formula & symmetry & functional & average volume per atom [Å³/atom] \\
\hline
AuCuGaAl & F-43m & DFT-PBEsol & 14.9 \\
Hf3PtS2Se6 & P2/m & HSE06+D3 & 23.9 \\